compound & symmetry & method & result & measured \\
\hline
Zn$_3$In$_2$F$_8$ & C2/m & r2SCAN+rVV10 & b-axis hole mass m$_h$,b 1.2 m₀; hole effective mass at 13° from [10$\bar{1}$] 1.3 m₀; m$_h$ at 31° to the (001) plane normal 5.8 m₀ & - \\
MgPd$_3$Zn$_2$ & P4/mmm & r2SCAN meta-GGA & B$_0$ 136 GPa & - \\
Mg$_2$CoRuP$_2$ & Ibam & r2SCAN meta-GGA & unscreened plasma frequency 2.55 eV; rms band velocity at the Fermi level 2.78 ×10⁵ m/s; resistivity–mean free path product (ρλ) 22.9 ×10⁻¹⁶ Ω m²; smallest intraband plasma frequency 2.26 eV; highest plasma frequency ω$_p$ in any direction 2.77 eV; ρλ product along the best axis 20.1 ×10⁻¹⁶ Ω m² & - \\
chalcopyrite AgAlSe$_2$ & - & r2SCAN meta-GGA & shear modulus μ 17.6 GPa; Young modulus 48.1 GPa; Poisson's ratio σ 0.36; theoretical density 4.94 g/cm³; hydrostatic bulk modulus 58.9 GPa; universal elastic anisotropy (A$_U$) 0.64 & density = 5.07 g/cm³ (chalcopyrite, X-ray) \\
Rb$_2$NaPuO$_4$ & P2/m & r2SCAN meta-GGA & V/N 17.0 Å³ per atom & - \\
KHfCl$_{14}$ & P1 & r2SCAN+rVV10 & average net Bader charge per K atom 0.88 e; average net Bader charge per Hf atom 2.45 e; average net Bader charge per Cl atom -0.24 e & - \\
TiFePd2 & P4/mmm & r2SCAN meta-GGA & L* (CIELAB colour) 83; CIELAB a* (+ red, − green) -1; CIE b* -1; CIELAB chroma 2 & - \\
Y$_2$ScSb$_2$ & P4/mbm & r2SCAN+rVV10 & number of electrons in occupied 5p states per Sb atom 3.8; occupied Sb 5p band centre relative to E$_F$ -3.18 eV & - \\
Ca$_2$Ni$_3$Ga$_5$ & Ibam & r2SCAN meta-GGA & magnetic moment per atom 0.01 Bohr magnetons per atom & - \\
BaMgIn$_2$Al & I$\bar{4}$m2 & r2SCAN meta-GGA & imaginary dielectric function ε$_2$ (interband only) at 0.5 eV 26; imaginary dielectric function ε$_2$ (interband only) at 0.75 eV 28; imaginary dielectric function ε$_2$ (interband only) at 1 eV 25; imaginary dielectric function ε$_2$ (interband only) at 1.25 eV 23; imaginary dielectric function ε$_2$ (interband only) at 1.5 eV 22; imaginary dielectric function ε$_2$ (interband only) at 2 eV 25 & - \\
La$_4$ScMg$_3$ & P4/mmm & r2SCAN meta-GGA & average net Bader charge per La atom 0.56 e; average net Bader charge per Sc atom -0.53 e; average net Bader charge per Mg atom -0.58 e & - \\
AgNiCo4S8 & F-43m & r2SCAN meta-GGA & average net Bader charge per Ag atom 0.46 e; average net Bader charge per Ni atom 0.68 e; average net Bader charge per Co atom 0.79 e; average net Bader charge per S atom -0.54 e & - \\
Ni$_2$PdF$_8$ & C2/m & r2SCAN+U & elastic modulus c$_{44}$ 28.7 GPa; elastic modulus c$_{55}$ 23.1 GPa; elastic modulus c$_{66}$ 24.5 GPa; elastic modulus c$_{15}$ 18.4 GPa; elastic modulus c$_{25}$ -8.7 GPa; elastic modulus c$_{35}$ -3.3 GPa & - \\
LiBaPd$_2$Ge$_2$ & P$\bar{3}$m1 & r2SCAN meta-GGA & imaginary dielectric function ε$_2$ (interband only) at 3 eV 4.6; imaginary dielectric function ε$_2$ (interband only) at 5 eV 6.6 & - \\
CaFe$_2$SnO$_6$ & R3 & r2SCAN+U & shortest Fe–O distance 1.94 angstrom; shortest Sn–O distance 2.06 angstrom; shortest Ca–O distance 2.26 angstrom & - \\
CaV$_2$(HPO$_4$)(PO$_4$)$_2$ & P2$_1$/c & r2SCAN+U & m$_e$* (DOS) 11 m₀; N$_C$ (300 K) 9.7e+20 cm⁻³; energy distance to the next-lowest conduction band with the same spin orientation 0.00 eV; m$_h$ 21 m₀; effective hole mass for density of states calculations 13 m₀; effective density of states in the valence band at 300 K 1.2e+21 cm⁻³ & - \\
Sr$_2$Au$_5$Ga$_3$ & Ibam & r2SCAN meta-GGA & number of electrons in occupied 5d states per Au atom 9.7; occupied Au 5d band centre relative to E$_F$ -4.88 eV; number of electrons in occupied 4s states per Ga atom 1.5; occupied Ga 4s band centre relative to E$_F$ -6.49 eV; number of electrons in occupied 4p states per Ga atom 2.6; occupied Ga 4p band centre relative to E$_F$ -3.20 eV & - \\
Cs$_3$AgMn$_2$Br$_8$ & P$\bar{3}$m1 & r2SCAN+U+rVV10 & mean Mn spin moment together with the spin it induces in its surroundings 5 Bohr magnetons & - \\
CsAgS$_4$ & P2$_1$2$_1$2$_1$ & r2SCAN+rVV10 & V/N 26.9 Å³ per atom & - \\
Rb3PuCl7 & Cm & r2SCAN+rVV10 & effective density of states in the valence band at 300 K 3.7e+20 cm⁻³; spacing between the uppermost valence band and the next one of like spin 0.22 eV; energy separation between the spin-up and spin-down valence-band maxima 0.05 eV & - \\
V$_2$MoMn & Fm$\bar{3}$m & r2SCAN + SOC & spin magnetisation 0.10 T & - \\
LaYSb$_2$ & R$\bar{3}$m & r2SCAN+rVV10 & unscreened plasma frequency 1.62 eV; rms band velocity at the Fermi level 5.66 ×10⁵ m/s; resistivity–mean free path product (ρλ) 108 ×10⁻¹⁶ Ω m² & - \\
Mg$_2$Sn$_2$As$_3$P & C2 & r2SCAN + SOC & split-off energy Δ$_{so}$ 0.25 eV; energy separation of the spin-split valence bands 1 meV; valence-band spin-splitting coefficient α 0.16 eV Å; magnitude of the conduction-band spin splitting 1 meV; SOC-induced spin-splitting parameter α (conduction band) 0.16 eV Å & - \\
YAcF$_6$ & P4$_2$/m & r2SCAN meta-GGA & calculated band gap 7.88 eV & - \\